Simulation summary

formula	space group	functional	direction-averaged plasma frequency [eV]
cubic MgIn3N4	P-43m	r2SCAN+rVV10, from the Fermi surface	2.89
hexagonal Ti5In3	P63/mcm	r2SCAN, from the Fermi surface	1.19
tetragonal CsRb2BaBi4O12	P4/mmm	r2SCAN+rVV10, from the Fermi surface	2.86
IrGe2	Fm-3m	r2SCAN+rVV10, from the Fermi surface	6.37
hexagonal Pt2Si	P-62m	r2SCAN, from the Fermi surface	3.95
MgZn2-type ZrRu2	-	r2SCAN, from the Fermi surface	2.89